Simulation summary

crystal & symmetry & case & method & result & experiment \\
\hline
AlAs (Tl knock-on, strain −2%) & - & - & PBEsol with the dimer method & energy barrier for return 0.116 eV & - \\
LaIn$_2$ (112) & Imma, No. 74 & - & r2SCAN+rVV10 & work function φ 3.69 eV & - \\
Ba$_3$CaTe$_2$S$_3$ & P6$_3$/mcm, No. 193 & - & r2SCAN meta-GGA & net magnetization 0.00 μB per atom & - \\
SnTa$_2$O$_7$ & I-4m2, No. 119 & - & r2SCAN+rVV10 & formation energy from the elements -2.72 eV per atom & - \\
NaZr$_4$Se$_5$ & P6$_3$/mmc, No. 194 & - & r2SCAN meta-GGA & formation energy from the elements -1.53 eV per atom & - \\
KLi$_2$As & P6$_3$/mmc, No. 194 & - & r2SCAN meta-GGA & density ρ 2.21 g/cc; decomposition energy (negative if stable) 16 meV per atom; cohesive energy per atom 2.42 eV per atom & - \\
Br–Si$_4$–H film carrying 4.5×10¹² extra electrons per square centimeter & - & - & our DFT code (LDA, charged gate) & Stark shift ΔE$_g$ 32 meV; gate bias 0.0181 V; capacitance-equivalent oxide thickness 1.58 nm & - \\
HO–Si(O)(O)–O–Si–Br dimers at +0.5% strain & - & - & VASP (PBE, half hole) & O 1s core-level shift 0.88 eV; Si 2p CLS (right atom) 1.60 eV & - \\
LaZrTaO$_6$ & P312, No. 149 & - & r2SCAN+rVV10 & formation energy from the elements -3.58 eV per atom & - \\
NaVO$_2$(OH)$_2$ & Fdd2, No. 43 & compare: mixture & RPBE & electronic band gap from the Hammer–Hansen–Nørskov (RPBE) functional 3.57 eV & - \\
ZrSnBr$_6$ & R-3, No. 148 & - & HSE06 hybrid DFT & calculated minimum direct energy gap 2.58 eV & - \\
BaPd$_4$Cd (010) & Cmmm, No. 65 & - & r2SCAN meta-GGA & work function φ 2.94 eV & - \\
YOCl & R-3m & (0001) surface & band alignment in G0W0 (on r2SCAN's bands) & G₀W₀ ionisation potential (IP) 9.62 eV; G0W0 electron affinity of the most stable surface 2.88 eV & - \\
BaRh$_2$B$_2$ & Fddd, No. 70 & - & r2SCAN meta-GGA & density ρ 7.57 g/cc; decomposition energy (negative if stable) 47 meV per atom; cohesive energy per atom 5.59 eV per atom; D(E$_F$) 0.23 per eV per atom & - \\
CsLaRh4Ge4 (001) surface & #129 & alt. termination & r2SCAN meta-GGA & specific surface energy 0.48 J/m2 & - \\
BP containing 10^19.6 Be atoms/cm³, grown at 1100 °C and anion richness 0 (0 = anion-poor, 1 = anion-rich) & - & - & our DFT code (r2SCAN) & common logarithm of the number of holes per cubic centimeter 19.60; acceptor level E$_A$ 0.0727 eV; thermodynamic supersaturation 0.122 eV & - \\
KAcTe$_2$ & R-3m, No. 166 & - & r2SCAN+rVV10 & density ρ 5.30 g/cc; decomposition energy (negative if stable) -109 meV per atom; cohesive energy per atom 4.19 eV per atom & - \\
Ca$_4$Cu$_2$ZnSi$_3$ & P2$_1$/m, No. 11 & - & r2SCAN meta-GGA & average volume per atom 22.1 A^3/atom & - \\
K$_2$TiS$_3$ & C2/c, No. 15 & - & HSE06 hybrid DFT & calculated bandgap 2.12 eV & - \\
La2Sc2Sn2C & I4/mmm & - & DFT (PBEsol) & density ρ 5.94 g/cc; D(E$_F$) 0.16 per eV per atom & - \\
Y$_2$B$_2$Cl & P-6m2, No. 187 & - & DFT (PBE) & formation energy from the elements -0.99 eV per atom & - \\
Sr$_3$Sn$_4$Se$_7$ & Cm, No. 8 & - & r2SCAN+rVV10 & formation energy from the elements -1.26 eV per atom & - \\
Nb2WO6(SeO3)2 & R-3 & no spin & HSE06+D3 & calculated bandgap 3.03 eV & - \\
Mg point defect in the Al$_{13}$Ga$_{23}$N$_{36}$ host & - & - & HSE06 configuration-coordinate curves (equal parabolas), with PBE+U band edges corrected to HSE06 & nonradiative hole capture barrier 0.00314 eV & - \\
B2CErRh2 & I4/mmm & - & r2SCAN meta-GGA & elongation of the equilibrium crystal habit 1.13; Wulff shape flatness 1; mean surface energy of the equilibrium morphology 1.84 J/m2; formation energy of a 5-nanometer particle -0.495 eV per atom; Wulff shape sphericity Ψ 0.95 & - \\
SrZnSi & P6$_3$/mmc, No. 194 & - & r2SCAN, from the Fermi surface & average unscreened plasma frequency 1.77 eV & - \\
Rb$_3$VO$_4$ & P2$_1$/m, No. 11 & - & HSE06 hybrid DFT & calculated bandgap 5.46 eV & - \\
B2 PdBe & Pm-3m & - & r2SCAN meta-GGA & density ρ 8.62 g/cc; cohesive energy per atom 4.53 eV per atom; D(E$_F$) 0.465 per eV per atom & density 8.54 g/cm³ (X-ray density) \\
AcInSi & I4$_1$md, No. 109 & - & r2SCAN meta-GGA & calculated bandgap 0.00 eV & - \\
TlSeO$_2$F (001) & P2$_1$/m, No. 11 & - & band alignment in G0W0 (on r2SCAN's bands) & E$_{vac}$ − E$_{VBM}$ (G0W0, lowest-energy surface) 7.24 eV; electron affinity from one-shot GW 2.25 eV & - \\
TiN on 2.5 nm HfO2 and 0.4 nm SiO2, cap plane with 2 Al, oxygen plane with 1 N & - & - & our DFT code (LDA) & threshold voltage -0.0126 V; log₁₀ J$_g$ -3.84 A/cm²; effective metal work function 4.19 eV; interfacial work of separation 5.70 J/m2 & - \\
CsCl-type TiZn & - & - & r2SCAN meta-GGA & average volume per atom 15.2 A^3/atom & - \\